Computed values

Task: estimate the HSE result for Si on Zr's site next to Si on Zr's site in monoclinic ZrO2 in P21/c (charge +1, spin 1/2, about C1 symmetry, nucleus: O with 1 Si at 1.65 Å and 2 Zr at 2.18 to 2.72 Å, 2.13 Å from the atom with the most spin).
Answer: isotropic ¹⁷O hyperfine coupling a -72.4 MHz, axial ¹⁷O hyperfine coupling b (A∥ = a + 2b) -57.7 MHz, quadrupole coupling eQVzz/h of ¹⁷O 5.21 MHz, field-gradient asymmetry η 0.38, net spin on the atom (in its Voronoi cell) 0.344 electrons and net s spin on the atom (in its PAW sphere) 0.011 electrons

Q: What does DD-PBE0 on HSE06 geometries give for a vacancy on the O sublattice neighboring substitutional Ba on the Hf site in monoclinic HfO₂ in P2₁/c, no. 14 (charge -3, spin 1/2, on the O site with 3 Hf at a mean 2.08 Å, about C1 symmetry, nucleus: O with 4 Hf at 2.13 to 2.23 Å, 5.32 Å from the atom with the most spin)?
A: The isotropic ¹⁷O hyperfine coupling a is -8.68 MHz, the axial ¹⁷O hyperfine coupling b (A∥ = a + 2b) is -0.80 MHz, the quadrupole coupling eQVzz/h of ¹⁷O is -1.09 MHz and the net spin on the atom (in its Voronoi cell) is 0.004 electrons.

Task: estimate the r2SCAN on HSE06 geometries result for substitutional Y on the Al site neighboring substitutional C on the Al site in alpha-Al₂O₃ (charge +2, spin 1/2, about C1 symmetry, nucleus: O with 3 Al at 1.82 to 2.01 Å, with the most spin) (remark: in a test radical the isotropic part was over 25% off the all-electron value).
Answer: isotropic ¹⁷O hyperfine coupling a -72.7 MHz and axial ¹⁷O hyperfine coupling b (A∥ = a + 2b) -91.8 MHz

Task: estimate the HSE result for a vacancy on the O sublattice neighboring substitutional Y on the Hf site in ordered Hf₀.₅Zr₀.₅O₂ in Pc, no. 7 (polar orthorhombic phase, Hf and Zr in alternate (001) planes, charge 0, spin 1/2, on the O site with 2 Hf and 1 Zr at a mean 2.11 Å, about C1 symmetry, nucleus: O with 2 Zr at 2.08 to 2.19 Å, 1 Hf at 2.10 Å and 1 Y at 3.02 Å, 4.75 Å from the atom with the most spin).
Answer: isotropic ¹⁷O hyperfine coupling a -9.64 MHz, axial ¹⁷O hyperfine coupling b (A∥ = a + 2b) -2.94 MHz, quadrupole coupling eQVzz/h of ¹⁷O -1.28 MHz, field-gradient asymmetry η 0.85, net spin on the atom (in its Voronoi cell) 0.039 electrons and net s spin on the atom (in its PAW sphere) 0.001 electrons